Calculated properties

According to HISS, W substituting for Hf in CrHfCN (space group P4/mmm) (1 in 8) has a net spin magnetic moment per cell of 0.001 Bohr magnetons and a maximum spin magnetic moment on a single atom of 2.695 Bohr magnetons.
According to hybrid DFT (HSE06), Al substituting for Ga (site 1 of 2) in In2GaAs3 (space group R3) (1 in 4) has a calculated widest band gap in the vicinity of the Fermi level of 0.645 eV and a calculated electronic gap between occupied and empty levels of 0.645 eV.
According to DFT-LDA, a (1 0 0)-oriented surface of intermetallic PtAuCuIn (space group I-4m2, #119) (9.9 Å thick layer) (remark: doubtful) has a density of electronic states g(E) within roughly 0.2 eV on either side of the Fermi level of 0.402 states/eV per atom.
According to DFT (PBEsol), a neutral vacancy on the hafnium sublattice (next to 4 Cu and 9 Hf) in intermetallic Hf4RhCu (space group P4/mmm, #123) (24-atom cell, chemical potentials of the pure elements) has a defect formation enthalpy ΔH_f of 3.35 eV.
At the SG4 level, Pb2CN2Br2 (space group C2/m, #12) shows an electron effective mass m* of 0.52 mₑ.
At the MACE-MPA-0 (machine-learned potential) level, HfZrIr3W (space group R3m) (remark: doubtful: the cell and its end members may not have kept one structure) shows a HfZrW4–HfZrIr4 mixing energy (F-43m endmembers as reference) of -108.1 meV/atom.
At the PET-MAD-S 1.6 (machine-learned potential) level, a neutral vacancy on the scandium sublattice (site 1 of 3) in intermetallic Sc2Rh3Ga (space group P-3m1, #164) (36-atom cell, chemical potentials of the pure elements) shows a defect formation enthalpy ΔH_f of 3.44 eV.
At the vdW-DF-cx level, a (0 0 1)-oriented surface of intermetallic SrPdIn (space group Pnma, #62) (4.2 Å thick layer) shows a calculated band-gap energy of 0.00 eV.
According to DFT (PBEsol), a hafnium dopant on a vanadium site in sodium niobium vanadium sulfide Na2NbVS4 (space group P-6m2, #187) (substituted fraction x = 1/4) (remark: doubtful) has a net spin magnetic moment per cell of 0.123 Bohr magnetons and a maximum spin magnetic moment on a single atom of 0.034 Bohr magnetons.
According to HSE03, Mg substituting for Ta in β-TaNO (space group P21/c) (1 in 8) has a net spin magnetic moment per cell of 1 Bohr magnetons and a maximum spin magnetic moment on a single atom of 0.340 Bohr magnetons.
According to DFT (r2SCAN), a (0001)-oriented surface of intermetallic Au3Ag3Ga (space group P63/m, #176) (11.8 Å thick layer) (remark: doubtful: it includes the strain energy of another functional's geometry) has a specific surface energy of 0.80 J/m².
According to DFT-LDA, a (1 0 0)-oriented surface of yttrium platinum arsenide YPt3As (space group I4mm, #107) (4.0 Å thick layer) (remark: doubtful: it includes the strain energy of another functional's geometry) has a specific surface energy of 1.58 J/m².